formula; symmetry; functional; result
YCrO4; I41/a; r2SCAN+U; wavenumber of the lowest optical phonon at the Γ point 149 cm-1
CsGdZnO₃; Cmcm; r²SCAN; wavenumber of the lowest optical phonon at the Γ point 23 cm-1
MnZrO3; R3c; r2SCAN+U; wavenumber of the lowest optical phonon at the Γ point 137 cm-1
ScNi4As2; P42/mnm; r²SCAN; "wavenumber of the lowest optical phonon at the Γ point 105 cm-1; ω_max(Γ) without LO-TO splitting 301 cm-1"
ZnMnSi₂O₆; C2/c; r²SCAN; wavenumber of the lowest optical phonon at the Γ point 79 cm-1
SrIrO₄; C2/c; r²SCAN; wavenumber of the lowest optical phonon at the Γ point 58 cm-1
Cd₃O(OH)₄; P-3m1; r2SCAN+D4; "wavenumber of the lowest optical phonon at the Γ point 28 cm-1; highest zone-centre phonon wavenumber with the longitudinal-optical (LO) correction 3814 cm-1; static dielectric constant perpendicular to the layers 5.36"
Li4Mn3Fe3Sb2O16; P1; r2SCAN+U; wavenumber of the lowest optical phonon at the Γ point 104 cm-1
Cu₂CoSiO₅; C2/m; r2SCAN+U; wavenumber of the lowest optical phonon at the Γ point 111 cm-1
crednerite CuMnO₂; -; r²SCAN; wavenumber of the lowest optical phonon at the Γ point 124 cm-1
Na₂Zr(OH)₆; R3; r2SCAN+rVV10; "wavenumber of the lowest optical phonon at the Γ point 125 cm-1; highest zone-centre phonon wavenumber with the longitudinal-optical (LO) correction 3756 cm-1; static dielectric constant perpendicular to the layers 6.75"
MgMo₂O₄; Fd-3m; r2SCAN+U; wavenumber of the lowest optical phonon at the Γ point 151 cm-1
BaAgIn₄; Cmcm; PBEsol; "wavenumber of the lowest optical phonon at the Γ point 34 cm-1; ω_max(Γ) without LO-TO splitting 162 cm-1; frequency of Ba vibrating in phase with its periodic images 90 cm-1"
Mn₅O₈; C2/m; r²SCAN; wavenumber of the lowest optical phonon at the Γ point 175 cm-1
BiTeO₄; Cc; r2SCAN+rVV10; "wavenumber of the lowest optical phonon at the Γ point 57 cm-1; highest zone-centre phonon wavenumber with the longitudinal-optical (LO) correction 756 cm-1"
Fe3Ni13; P-6m2; r²SCAN; "wavenumber of the lowest optical phonon at the Γ point 107 cm-1; ω_max(Γ) without LO-TO splitting 306 cm-1"
Ag₂CdGeSe₄; Pc; r2SCAN+rVV10; "wavenumber of the lowest optical phonon at the Γ point 19 cm-1; highest zone-centre phonon wavenumber with the longitudinal-optical (LO) correction 284 cm-1; highest principal value of the static permittivity tensor ε(0) 10.8"
Na₅Mn₃Sb₂O₁₀; P1; r2SCAN+U; wavenumber of the lowest optical phonon at the Γ point 80 cm-1
Zn3MnS4; I-42m; r2SCAN+rVV10; wavenumber of the lowest optical phonon at the Γ point 89 cm-1
Al10Si2O19; Pm; r²SCAN; "wavenumber of the lowest optical phonon at the Γ point 70 cm-1; ω_max(Γ) without LO-TO splitting 1239 cm-1"
Ca4Nb25O40; P2/m; r²SCAN; "wavenumber of the lowest optical phonon at the Γ point 13 cm-1; ω_max(Γ) without LO-TO splitting 635 cm-1"
In₂S₃; I4₁md; r2SCAN+rVV10; "wavenumber of the lowest optical phonon at the Γ point 33 cm-1; highest zone-centre phonon wavenumber with the longitudinal-optical (LO) correction 365 cm-1; mean polar phonon frequency 101 cm-1"
Li₄NiFe₃(PO₄)₄; Pm; r2SCAN+U; wavenumber of the lowest optical phonon at the Γ point 94 cm-1
Cu₂ZnSiSe₂S₂; C2; r2SCAN+rVV10; "wavenumber of the lowest optical phonon at the Γ point 63 cm-1; highest zone-centre phonon wavenumber with the longitudinal-optical (LO) correction 491 cm-1; highest principal value of the static permittivity tensor ε(0) 9.82"